Calculated properties

We ran G0W0@ωB97X-D3(BJ)//ωB97X-D3(BJ) on gaseous ZrCp2Cl2 (name: dichlorobis(cyclopentadienyl)zirconium) (remark: not checked against measurements) and found that its binding energy of occupied level 7 (counted from the highest, with levels of like energy grouped) is 13.6 eV, its binding energy of occupied level 8 (counted from the highest, with levels of like energy grouped) is 13.6 eV, its binding energy of occupied level 9 (counted from the highest, with levels of like energy grouped) is 14.2 eV, its binding energy of occupied level 10 (counted from the highest, with levels of like energy grouped) is 14.2 eV, its binding energy of occupied level 11 (counted from the highest, with levels of like energy grouped) is 18.0 eV and its binding energy of occupied level 12 (counted from the highest, with levels of like energy grouped) is 18.5 eV. When V on In's site in ZnInGaO4 [R3m] (ordered model, charge +2, no free-carrier scattering, 1e20 defects/cm³) is calculated with r²SCAN + T-matrix and Boltzmann transport (remark: this method missed its lab check on dopants that give free carriers; the defect's scattering is probably a little low; the change in the bonds probably reaches beyond the atoms calculated; the real, disordered material conducts heat much less well), the mean phonon-defect scattering rate (1 THz) is 1.0 ns⁻¹ and the mean phonon-defect scattering rate (1.5 THz) is 5.9 ns⁻¹.